Simulation summary

Task: estimate the r2SCAN result for the (0001) surface plane of strontium digallide (SrGa2) (P6/mmm, No. 191).
Answer: surface energy γ 1.08 J m-2

Task: estimate the r²SCAN+rVV10 result for the (1 2 1) ordered K1.5Na0.5Se surface (Ibam, No. 72).
Answer: surface energy γ 0.29 J m-2

Q: What does r²SCAN+rVV10 give for the (1 -1 0) KTe2F9 surface (P-1, No. 2)?
A: The surface energy γ is 0.23 J m-2.

Task: estimate the r²SCAN+rVV10 result for the (111) surface of Hg2Ge2As3P (C2).
Answer: surface energy γ 0.73 J m-2

Q: What does r2SCAN give for the (1 2 1) Ag2BeSiS4 surface (I-4, No. 82)?
A: The surface energy γ is 0.54 J m-2.

Task: estimate the r²SCAN+rVV10 result for the (001) surface of AgHg2AlS4 (I-42m).
Answer: surface energy γ 0.32 J m-2

Q: What does r2SCAN give for the (1 1 0) FePd6Au surface (Fm-3m, No. 225)?
A: The surface energy γ is 1.65 J m-2.

Q: What does r2SCAN give for the (2 1 0) ullmannite-type IrSbSe surface (P213, No. 198)?
A: The surface energy γ is 1.43 J m-2.

Q: What does r2SCAN give for the (112) surface of HfNi2B2 (I4/mmm) (no spin)?
A: The surface energy γ is 2.45 J m-2.

Q: What does r²SCAN+rVV10 give for the (111) surface of HfAl2Ge (I-4m2)?
A: The surface energy γ is 1.52 J m-2.

Q: What does r²SCAN+D4 give for the (0001) surface of Th2C (R-3m)?
A: The surface energy γ is 0.86 J m-2.

Task: estimate the r2SCAN result for the (1 1 2) V4W3 surface (I4/mmm, No. 139).
Answer: surface energy γ 3.25 J m-2

Q: What does r2SCAN give for the (0 1 2) surface plane of dicyanogen (C2N2) (Pbca, No. 61)?
A: The surface energy γ is 0.05 J m-2.

Q: What does r2SCAN give for the (11-22) Pd7B3 surface (P63mc, No. 186)?
A: The surface energy γ is 1.64 J m-2.

Task: estimate the r²SCAN+rVV10 result for the (2 1 1) Ta3Al2N surface (P4132, No. 213).
Answer: surface energy γ 2.71 J m-2

Task: estimate the r2SCAN result for the (1 0 1) surface plane of indium titanate (In2TiO5) (Pnma, No. 62).
Answer: surface energy γ 0.93 J m-2

Q: What does r2SCAN give for the (0 0 1) BaAu2Zn3 surface (C2/m, No. 12)?
A: The surface energy γ is 0.59 J m-2.

Task: estimate the r2SCAN result for the (110) surface of Sr4Cu2O7 (Cmmm).
Answer: surface energy γ 0.55 J m-2

Q: What does r2SCAN give for the (0 0 1) MoGeAs surface (C2/m, No. 12)?
A: The surface energy γ is 1.36 J m-2.

Task: estimate the r2SCAN result for the (1 1 2) Sr5Si2N6 surface (C2/c, No. 15).
Answer: surface energy γ 1.02 J m-2

Task: estimate the r2SCAN result for the (0 1 1) Y2ZrCo2 surface (Immm, No. 71).
Answer: surface energy γ 1.46 J m-2

Task: estimate the r2SCAN result for the (0 1 2) Mn3Fe9Co surface (P1, No. 1).
Answer: surface energy γ 2.48 J m-2

Q: What does r2SCAN give for the (1 1 1) β-Mn-type Pd3Ag2S surface (another termination)?
A: The surface energy γ is 0.96 J m-2.

Q: What does r2SCAN give for the (0001) titanium tin carbide MAX phase surface (P63/mmc, No. 194)?
A: The surface energy γ is 1.81 J m-2.

Q: What does r2SCAN give for the (0 1 0) RbP3O8 surface (Pc, No. 7)?
A: The surface energy γ is 0.73 J m-2.

Q: What does r²SCAN+rVV10 give for the (1 0 -2) LaBi3S6 surface (P21/m, No. 11) (remark: perhaps lowered by a distortion)?
A: The surface energy γ is 0.48 J m-2.

Q: What does r²SCAN+rVV10 give for the (11-23) surface of Sc6O (R-3)?
A: The surface energy γ is 1.42 J m-2.

Q: What does r2SCAN give for the (1 0 0) CrHf15O32 surface (P1, No. 1)?
A: The surface energy γ is 1.71 J m-2.

Q: What does r2SCAN give for the (1 1 3) Y2NiInGe5 surface (Amm2, No. 38) (treated as non-magnetic)?
A: The surface energy γ is 0.89 J m-2.

Q: What does PBEsol give for the (1 1 0) Sc2BiTe surface (Pbcm, No. 57)?
A: The surface energy γ is 0.86 J m-2.

Task: estimate the r2SCAN result for the (11-20) ordered AuIn0.5Al0.5O2 surface (P-3m1, No. 164).
Answer: surface energy γ 0.78 J m-2

Q: What does r2SCAN give for the (1 1 2) Ba8Sr8Ti15SnO48 surface (I4mm, No. 107)?
A: The surface energy γ is 1.42 J m-2.